Simulation summary

Ge2SiP3, sheet
functional: PBE
lattice constant a: 3.616 Å
lattice constant b: 21.13 Å
mean distance to the nearest neighbour: 2.329 Å
height between the outermost atoms: 4.913 Å
shortest distance from Ge to its first shell of neighbours: 2.358 Å
longest distance from Ge to its first shell of neighbours: 2.477 Å

Al1 Ge2 Sb1 Te5 in P3m1
functional: rev-vdW-DF2
lattice constant a: 4.186 Å
lattice constant c: 16.86 Å
density: 6.048 g/cm³
mean distance to the nearest neighbour: 2.911 Å